First-principles data

We ran DFT (PBE) on a 2D slab of Zr2Ti2Te5Se3 and found that its alloy formation energy referenced to the corresponding ZrTiSe4 and ZrTiTe4 sheets is 4.092 meV atom⁻¹.
When Ag substituting for Cu in CuBi2 in I4/mcm (1 in 8) is calculated with DFT (PBE), the DOS near E_F (about ±0.4 eV) is 0.502 states/eV per atom.
When a 2D slab of WSTe in R3m (2 layers) is calculated with PBE+D3(BJ), the avg. NN distance r_NN is 2.525 Å, the distance between the outermost atomic planes is 9.840 Å and the mean interlayer d-spacing is 6.433 Å.
We ran DFT (PBEsol) on a (110)-oriented PtNiSi2 surface in P4mm (9.2 Å film) and found that its avg. NN distance r_NN is 2.343 Å, its vertical distance between the film's topmost and bottommost nuclei is 7.106 Å and its shortest interatomic distance d_min is 2.277 Å.